Computed values

According to ωB97X-D3(BJ), the reaction MoCl5(g) + SiH2Cl2(g) → Mo(SiHCl2)Cl4(g) + HCl(g) has an interatomic distance R(Mo-Si) of the newly created bond in the first product of 2.49 angstrom, a Mayer bond order of the new Mo-Si bond in the first product of 0.87, a Hirshfeld partial charge on the Mo atom of the first product of 0.51 e, a r_H–Cl (new bond in product 2) of 1.28 angstrom and a Mayer bond order of the new H-Cl bond in the second product of 0.99.